DFT results

Q: What does ωB97M-V/SMD//B3LYP-D4 with no outer waters give for [In(C2HO4)(H2O)5]²⁺ in aqueous solution (octahedral, singlet, ligand bound by 1 carboxyl O, protonated at carboxyl O; ligand, in any protonation state: oxalate)?
A: The WBI(In–O_carboxyl) is 0.39, the smallest In–O(water) Wiberg bond index (WBI) is 0.31 and the max. WBI(In–OH2) is 0.33.